Computed values

* YGa3 (space group Pm-3m), -3% biaxial strain in the (001) plane: GGA-PBEsol lowest optical-branch frequency at the BZ center (negative for an imaginary mode) 83.31 1/cm
* ScTi2InN (space group P4/mmm, No. 123): GGA-PBEsol lowest optical-branch frequency at the BZ center (negative for an imaginary mode) 150.1 1/cm
* C5H9NO3S (space group P1, No. 1): rVV10 lowest optical-branch frequency at the BZ center (negative for an imaginary mode) 72.03 1/cm
* PtGe3SSe3 (space group Cm): GGA-PBEsol lowest optical-branch frequency at the BZ center (negative for an imaginary mode) 19.64 1/cm
* Sr2La2CuAgO8 (space group Amm2, No. 38): MACE-MPA-0 (machine-learned potential) lowest optical-branch frequency at the BZ center (negative for an imaginary mode) -106.9 1/cm
* La3Li3Bi4 (space group I-43d, No. 220): MACE-MPA-0 (machine-learned potential) lowest optical-branch frequency at the BZ center (negative for an imaginary mode) 54.49 1/cm
* Na8Ba2Bi3Sb (space group Pm, No. 6): PET-MAD-S 1.6 (machine-learned potential) lowest optical-branch frequency at the BZ center (negative for an imaginary mode) 31.43 1/cm
* BaCdIrZn6 (space group P3m1, No. 156): PET-OMat-S (machine-learned potential) lowest optical-branch frequency at the BZ center (negative for an imaginary mode) 50.40 1/cm